DFT results

Task: estimate the PBE result for hexagonal Hf<sub>3</sub>TaW<sub>2</sub>N<sub>6</sub> [No. 174].
Answer: DOS within ~0.4 eV of E<sub>F</sub> 0.170 states/eV per atom and enthalpy of mixing ΔH<sub>mix</sub> from the P3 end members HfWN<sub>2</sub> and HfTaN<sub>2</sub> -19.04 meV/atom

Q: What does rev-vdW-DF2 give for a sheet of BN [P-6m2] (2 layers) (remark: doubtful)?
A: The electron affinity (EA) is 1.66 eV.
Experimentally, BN (cubic, F-43m) has an electron affinity of -0.3 eV.